With MACE-MPA-0 (machine-learned potential), we obtain for In3GaP4 (space group Cm) (remark: without LO-TO splitting) an ω_max(Γ) of 331 cm⁻¹.
With DFT-PBE, we obtain for Co2RhNiP2 (space group P-62m) (+2% uniaxial strain along [0001], other dimensions held) a calculated band gap Eg of 0.0 eV.
Calculations on MnGeSSe (space group Pm) with DFT (LDA) yield a density of states within about 0.2 eV of the Fermi energy of 0.315 states/eV per atom, a spin polarisation of the electronic states near the Fermi level of 5.52 % and a largest local magnetic moment (spin contribution) of 4.088 μB.
Calculations on Cu2PtNi (space group P3m1) with DFT-PBE yield a magnetic moment per atom of 0.1 μB/atom.
With mBJ, we obtain for Cu2InGaO4 (space group C2/m) (at p = 5 GPa) (remark: doubtful) a directionally averaged hole effective mass (harmonic mean) of 3.211 m0.
With PBE+D3(BJ), we obtain for AgO4I (space group I-42m) ((001) plane strained biaxially by +2%, remaining dimensions unchanged) (remark: doubtful: the gap is so narrow that the bands may be inverted) a me* of 0.36 m0.
Calculations on CsSnClI2 (space group Pmmm) with revPBE yield a me* of 0.78 m0.
Calculations on Mn2Pd3Ni3 (space group P4mm) with DFT-PBEsol yield a V/N of 13 Å^3/atom.
Calculations on HfSiC2 (space group Pm) with DFT-r2SCAN yield a ⟨d⟩ from the Hf site to its 4 NNs of 2.196 Å.
With DFT-PBEsol, we obtain for Pb2SnCd2Te5 (space group R3m) a heat of formation of -0.3 eV atom⁻¹.
With DFT (LDA), we obtain for Co2FeAl (space group Fm-3m) (remark: doubtful: it includes the strain energy of another functional's geometry) a ΔE relative to Cmcm of -27.30 meV atom⁻¹.
With PBE+D3(BJ), we obtain for orthorhombic Sb2Se3 ((100) plane strained biaxially by +3%, remaining dimensions unchanged) a me* of 0.29 m0. Experiment gives unstrained Sb2Se3 (Pnma) an electron mass of 2.2 m_e.
Calculations on SiC (space group P63mc) ((0001)-plane biaxial strain: +1.6%) with DFT-PBE yield a calculated minimum vertical band gap of 3.060 eV. In experiments on unstrained SiC (3C, F-43m), the smallest direct gap is 6.0 eV (298 K).
Calculations on Ca3Cu2O4Cl2 (space group I4/mmm) ((001)-plane biaxial strain: +1%) with DFT-PBE yield a V/N of 15 Å^3/atom.
With PBE0, we obtain for In5GaN6 (space group P-4m2) a calculated band gap Eg of 1.4 eV.
Calculations on In2ScAlN4 (space group Pm) with PET-OMAD-S (machine-learned potential) yield a V/N of 14 Å^3/atom.
Calculations on WReSTe3 (space group P3m1) with r2SCAN+rVV10 yield a heat of formation of -0.1 eV atom⁻¹.
Calculations on Ru3WO8 (space group R-3) (+1.6% biaxial strain in the (0001) plane) with PET-OMAD-S (machine-learned potential) yield a strain energy Es of 7.669 meV atom⁻¹ and an average in-plane stress (σxx + σyy)/2 (tensile > 0) of 7.698 GPa.
Calculations on cubic PbZrO3 with DFT-PBE (remark: doubtful) yield a mean nearest-neighbour distance of 2.266 Å.
Calculations on SeCrO6 (space group P4cc) (at 2.5 GPa) with DFT-PBE yield a V/N of 13 Å^3/atom.
With DFT-PBE, we obtain for Zn8SSe4Te3 (space group P3m1) a density ρ of 5.133 g/cm³, a mean nearest-neighbour distance of 2.506 Å, a lattice parameter a of 4.148 Å, a length of lattice vector c of 27.22 Å and a ⟨d⟩ from the Zn site to its 4 NNs of 2.546 Å.
Calculations on CeRhCd2In3 (space group P-4m2) with MACE-MPA-0 (machine-learned potential) yield a heat of formation of -0.3 eV atom⁻¹.
Calculations on VAlO3 (space group R-3) with DFT-HSE06 yield a largest local magnetic moment (spin contribution) of 1.857 μB.
Calculations on Si2GeO6 (space group C222) ((001)-plane biaxial strain: +1%) with DFT (LDA) yield a me* of 0.54 m0.
With DFT-PBE, we obtain for TaIr3O8 (space group Cmmm) a lattice parameter a of 6.519 Å, a cell length b of 6.628 Å, a length of lattice vector c of 6.290 Å, a density ρ of 10.82 g/cm³, a mean nearest-neighbour distance of 1.999 Å and a shortest Ir nearest-neighbour distance of 1.989 Å.
Calculations on Hf2ZrNiSi4 (space group Pm) (under uniaxial strain of -1% in the [010] direction) with MACE-MPA-0 (machine-learned potential) yield a V/N of 16 Å^3/atom.
With RPBE, we obtain for Pb2ZrTiO6 (space group P4mm) a calculated minimum vertical band gap of 2.954 eV.
Calculations on V2WMoTe8 (space group Pmm2) ((010)-plane biaxial strain: +0.75%) with rev-vdW-DF2 (remark: doubtful) yield a density of states within about 0.4 eV of the Fermi energy of 0.538 states/eV per atom.
Calculations on InAl2P2As (space group P3m1) (+3.38% shear strain between [1-100] and [11-20]) with DFT-PBE (remark: doubtful) yield a static dielectric constant of 13.
Calculations on CaHgCl3 (space group R3c) with PET-MAD-S 1.6 (machine-learned potential) yield a V/N of 29 Å^3/atom.
With PBE+D3(BJ), we obtain for MoReSe4 (space group P-6m2) a V/N of 19 Å^3/atom.
With CHGNet 0.3.0 (machine-learned potential), we obtain for PtNiSi2 (space group Pmn21) (under uniaxial strain of -3% in the [010] direction) a strain energy Es of 1.530 meV atom⁻¹ and a uniaxial stress (tension positive) of -1.056 GPa.